First-principles data

compound & system & method & remark & result \\
\hline
non-crystalline Ga$_{2}$O$_{3}$ & one triplet O2 molecule, at one cell's lowest site, centred 2.37 Å from the nearest atom of the undisturbed glass, closest contact O to O 2.39 Å & r²SCAN on r²SCAN+rVV10 geometries & not checked against measurements; a learned potential made the glass; the search can miss sites where the gas takes an electron or reacts & solution energy E$_{sol}$ (gas-phase reference, negative = bound) 0.89 eV \\
(0001)-oriented α-Al$_{2}$O$_{3}$ with a hydroxylated surface (15.3 bridging OH sites/nm²) & band of the bend of CH bonded to two C (mixed with the bend of CH bonded to two C and Hf; the 7th highest in wavenumber of 7 such; one mode per cell) at the reacting site after the step O-H* + Hf(MeCp)2Me(OMe) → O-Hf(MeCp)2(OMe)* + CH4, 1.4 nm² cell & PBEsol & not checked against measurements; the product may have lower forms & IR intensity per cell with the field normal to the surface 5.4 km/mol \\
w-aluminium nitride & Si-Hf pair (Si$_{Al}$–Hf$_{Al}$), charge -1, spin 1/2, about Cs symmetry & DD-PBE0 on HSE06 geometries & - & total spin population on the Al atoms 0.20 electrons; total spin population on the Hf atoms 0.37 electrons; total spin population on the N atoms 0.27 electrons; total spin population on the Si atoms 0.16 electrons \\
electron-impact ion-pair formation from gas-phase Sn(GeH$_{3}$)Cl$_{3}$ producing SnCl$_{3}$⁻ and GeH$_{3}$⁺ & - & CCSD(T)//ωB97X-D3(BJ) & not checked against measurements & thermochemical threshold at 0 K 6.56 eV \\